According to r2SCAN, the Σ3 (111)[1-10] symmetric tilt grain boundary in CsCl-type NiAl (pulled along its normal at 0 K with the lateral lattice held, 32-site bicrystal 4.0 Å across at its narrowest with boundaries 14 Å apart) (remark: not checked against measurements) has a change in the ideal tensile strength from the perfect crystal's (that being pulled the same way in its smallest cell) of -15.7 %. At the RPBE level, the Σ3 (111)[1-10] symmetric tilt grain boundary in fcc Rh (pulled along its normal at 0 K with the lateral lattice held, 12-site bicrystal 2.7 Å across at its narrowest with boundaries 13 Å apart) (remark: not checked against measurements; too small to tell from the scatter between runs) shows a change in the ideal tensile strength from the perfect crystal's (that being pulled the same way in its smallest cell) of -5.9 %. At the PBEsol level, the Σ7 (321)[-111] symmetric tilt grain boundary in bcc Mo (pulled along its normal at 0 K with the lateral lattice held, 30-site bicrystal 2.7 Å across at its narrowest with boundaries 13 Å apart) (remark: not checked against measurements) shows a change in the ideal tensile strength from the perfect crystal's (that being pulled the same way in its smallest cell) of -42.6 %. According to r2SCAN, the Σ5 (210)[001] symmetric tilt grain boundary in fcc Cu (pulled along its normal at 0 K with the lateral lattice held, 30-site bicrystal 3.6 Å across at its narrowest with boundaries 12 Å apart) (remark: not checked against measurements) has a change in the ideal tensile strength from the perfect crystal's (that being pulled the same way in its smallest cell) of -15.5 %.